1. MgCl2 on WSe2: HSE06 with r²SCAN's spin-orbit shift theoretical lower sheet's gap 1.72 eV, theoretical upper sheet's gap 7.44 eV
2. 1L-PtTeS/1L-WSe2: HSE06 with r²SCAN's spin-orbit shift (remark: unreliable, as it has next to no gap) theoretical lower sheet's gap 1.72 eV, theoretical upper sheet's gap 1.23 eV
3. 1L-PtTeSe/1L-PdSe2: HSE06 with r²SCAN's spin-orbit shift theoretical lower sheet's gap 2.25 eV, theoretical upper sheet's gap 1.13 eV
4. MgPSe3 on SnSb2Te4: HSE06 with r²SCAN's spin-orbit shift theoretical lower sheet's gap 0.585 eV, theoretical upper sheet's gap 3.04 eV
5. 1L-CH/1L-PtSeTe: HSE06 with r²SCAN's spin-orbit shift theoretical lower sheet's gap 1.13 eV, theoretical upper sheet's gap 4.32 eV
6. 1L-MgAl2S4/1L-HfS2: HSE06 with r²SCAN's spin-orbit shift theoretical lower sheet's gap 2.01 eV, theoretical upper sheet's gap 3.02 eV
7. 1L-MgCl2/1L-WSTe: HSE06 with r²SCAN's spin-orbit shift theoretical lower sheet's gap 1.65 eV, theoretical upper sheet's gap 7.44 eV
8. 1L-MgI2/1L-GeS: HSE06 with r²SCAN's spin-orbit shift theoretical lower sheet's gap 2.38 eV, theoretical upper sheet's gap 4.25 eV
9. 1L-Mo0.75W0.25Te2/1L-MoTeSe: HSE06 with r²SCAN's spin-orbit shift theoretical lower sheet's gap 1.59 eV, theoretical upper sheet's gap 1.33 eV
10. 1L-PtO2/1L-HgI2: HSE06 with r²SCAN's spin-orbit shift theoretical lower sheet's gap 2.56 eV, theoretical upper sheet's gap 3.43 eV
11. 1L-MgCl2/1L-PtTe2: HSE06 with r²SCAN's spin-orbit shift theoretical lower sheet's gap 0.646 eV, theoretical upper sheet's gap 7.44 eV
12. 1L-SnO/1L-PtSTe: HSE06 with r²SCAN's spin-orbit shift theoretical lower sheet's gap 1.23 eV, theoretical upper sheet's gap 3.96 eV